Computed values

Compound  System  Functional  Remark  Vertical level above valence band of 4H-SiC (charge +1 to 0) [eV]  Relaxation energy after the vertical transition (charge +1 to 0) [eV]  Mass-weighted displacement ΔQ between the charge states (+1/0) [amu^½ Å]
an O vacancy near the interface of nitrided SiO2 on 4H-SiC(11-20)  0.6 Å into the amorphous SiO2 from interface 1, at a site bonded to 2 Si  HSE06  one site in one model; a metastable level; this method missed its lab check; includes rebonding  1.46  1.31  3.0